the aqueous equilibrium [Ru(C2H7NO)(H2O)4]³⁺ ⇌ [Ru(C2H6NO)(H2O)4]²⁺ + H⁺, ligand, in any protonation state: ethanolamine / ωB97M-V/C-PCM//B3LYP-D4 with no outer waters and a literature proton hydration energy (remark: the same calculation in ωB97M-V/SMD missed its lab check) / pK_a at 25 °C -14.3
reaction [MoO₂Cl₂(OH)(H₂O)]⁻(aq) ⇌ [MoO₃Cl₂(H₂O)]²⁻(aq) + H⁺(aq) / DLPNO-CCSD(T)/CBS//B3LYP-D4 plus ωB97M-V/SMD solvation with no outer waters and a literature proton hydration energy (remark: the same calculation in ωB97M-V/SMD missed its lab check; the method's mean absolute error on like measurements is 4.4 log units) / pK_a at 25 °C 7.7